First-principles data

With r2SCAN+rVV10, we obtain for the band of the Si-O stretch of OH bonded to Si and Sn (one mode per cell) at the reacting site before the step Sn-O-H* + HfCl4 → Sn-O-HfCl3* + HCl (earlier: SnCl4 binds at O-H and loses Cl as HCl, then H2O replaces the grafted group's Cl with OH, releasing HCl (three times)) on α-cristobalite SiO$_{2}$(101) slab bearing 4.9 single silanols (≡Si-OH) per square nanometer of surface (in-plane cell area of 1.6 nm²) an average bond length for the stretching mode of 1.674 Å and a longitudinal Cartesian force constant between the bonded atoms of 19.1 eV/Å².

With PBEsol, we obtain for the band of the antisymmetric C-H stretch of CH3 bonded to N (the higher in wavenumber of 2 such; 9 modes per cell) at the reacting site after the step Ti(NMe2)4 → Ti(NMe2)3* + NMe2* on Ru(0001), with a quarter layer of O in hcp hollows (2×2) (1.0 nm² cell) (remark: the product may have lower forms) an average bond length for the stretching mode of 1.106 Å.